DFT results

| crystal | symmetry | system | theory | remark | ionization potential [eV] | measured |
|---|---|---|---|---|---|---|
| chalcopyrite CdGeP<sub>2</sub> | - | (110)-oriented surface, 8.1 Å film | HSE06@PBE | - | 5.80 | - |
| tellurobismuthite (Bi<sub>2</sub>Te<sub>3</sub>) | - | 2D form, 2 layers | HSE06@PBE | - | 5.26 | Bi2Te3 (R-3m): ionisation energy = 5.3 eV (photoemission threshold) |
| Cd2SSe | P3m1 | (11-20) surface, 6.3 Å film | PBEsol | - | 5.95 | - |
| CdMnS2 | R3m | (11-20) surface, 4.1 Å film | HSE06 | not the ground state | 5.84 | - |
| trigonal NaLi<sub>2</sub>H<sub>3</sub> | P-3m1 | (10-10)-oriented surface, 5.3 Å film | LDA | - | 4.59 | - |
| InGaSe2 | P63mc | sheet, 3 layers | HSE06@PBE | doubtful | 6.02 | - |
| rhombohedral ordered Cd<sub>0.5</sub>Zn<sub>0.5</sub>Se | R3m | (11-20)-oriented surface, 6.3 Å film | rSCAN | - | 6.01 | - |
| KMgAs | P4/nmm | (100) surface, 6.9 Å film | HSE06@PBE | - | 3.99 | - |